Calculated properties

| Compound | Symmetry | Case | Theory | Volume per atom [Å^3/atom] |
|---|---|---|---|---|
| ordered Mo0.5W1.5Ta | P2/m | - | AM05 | 16.1 |
| RbTaOI4 | C2 | - | rVV10 | 33.6 |
| CsRbPdCuCl6 | I-4m2 | - | SevenNet-l3i5 (machine-learned potential) | 27.6 |
| cadmium silver rhodium hydride (CdAgRhH6) | F-43m | - | optB88-vdW | 9.3 |
| CuPb2As3 | Cc | +3% biaxial strain in the (010) plane | PET-MAD-S 1.6 (machine-learned potential) | 28.4 |
| Sr2SiF8 | C2/m | +3% [001] uniaxial strain | r²SCAN+D4 | 14.2 |
| ordered In0.25Al0.75Sb | P-43m | under 3 GPa pressure | DFT (PBEsol) | 29.0 |
| La3NOS2 | C2/m | - | SevenNet-0 (machine-learned potential) | 23.0 |